Task: estimate the HSE06 + spin-orbit coupling result for the zinc palladium oxide Zn2PdO4 [Imma].
Answer: carrier concentration n = p in the undoped material at 900 K 1e+16 per cm³

Task: estimate the r2SCAN+rVV10 result for Si(NH3)2F4·2NH3 [Cmce].
Answer: upper limit of the phonon spectrum 3564 cm⁻¹, highest zone-center longitudinal optical phonon frequency 3563 cm⁻¹, arithmetic mean of the phonon frequencies 1180 cm⁻¹, Debye temperature from the mean phonon frequency 2264 K, width of the largest phonon bandgap 1084 cm⁻¹ and vibrational energy at 0 K 219.5 meV atom⁻¹

Task: estimate the r2SCAN + spin-orbit coupling result for the yttrium carbide Y4C7 [P21/c] (remark: The undoped crystal's own electrons and holes change the coefficient by 10 μV/K or more up to 10¹⁹ per cm³ at 300 K, up to 10²⁰ at 600 K and up to 10²⁰ at 900 K, and the second set's often at heavier doping and lower temperature too. Those values, of which some even have their sign reversed, hang on the gap, and on giving electrons and holes the same relaxation time. r2SCAN usually makes a gap too narrow. HSE06 gives these bands a gap of 0.33 eV).
Answer: undoped electrical conductivity over relaxation time along the best-conducting direction at 300 K 1.2 ×10¹⁸ per Ω m s, undoped electrical conductivity over relaxation time along the best-conducting direction at 600 K 4.5 ×10¹⁸ per Ω m s, undoped electrical conductivity over relaxation time along the best-conducting direction at 900 K 9.1 ×10¹⁸ per Ω m s, second-largest eigenvalue of the σ/τ tensor at zero doping and 300 K 0.62 ×10¹⁸ per Ω m s, second-largest eigenvalue of the σ/τ tensor at zero doping and 600 K 2.5 ×10¹⁸ per Ω m s and second-largest eigenvalue of the σ/τ tensor at zero doping and 900 K 5.2 ×10¹⁸ per Ω m s

Task: estimate the r2SCAN + spin-orbit coupling result for Cs2PdI2Br4 [I4/mmm] (remark: The undoped crystal's own electrons and holes change the coefficient by 10 μV/K or more up to 10¹⁹ per cm³ at 600 K and up to 10²⁰ at 900 K, and the second set's often at heavier doping and lower temperature too. Those values, of which some even have their sign reversed, hang on the gap, and on giving electrons and holes the same relaxation time. r2SCAN usually makes a gap too narrow. HSE06 gives these bands a gap of 1.02 eV).
Answer: intrinsic S at 300 K -633 uV/K, intrinsic S at 600 K -396 uV/K and intrinsic S at 900 K -313 uV/K